{"formula": "NiAl", "sg": "Pm-3m", "case": "[100] tensile test at a constant confining pressure of 4 GPa, other stresses relaxed, stress and strain measured from the hydrostatically compressed state", "xc": "r²SCAN", "remark": "past the first instability in r2SCAN", "separation of the neighboring nickel atoms pulled apart most under tensile loading to 55% strain [Å]": 4.402, "separation of the neighboring nickel atoms pulled apart most under tensile loading to 57.5% strain [Å]": 4.473, "separation of the neighboring nickel atoms pulled apart most under tensile loading to 60% strain [Å]": 4.544, "separation of the neighboring nickel atoms pulled apart most under tensile loading to 62.5% strain [Å]": 4.615, "separation of the neighboring nickel atoms pulled apart most under tensile loading to 65% strain [Å]": 4.686, "separation of the neighboring nickel atoms pulled apart most under tensile loading to 67.5% strain [Å]": 4.757}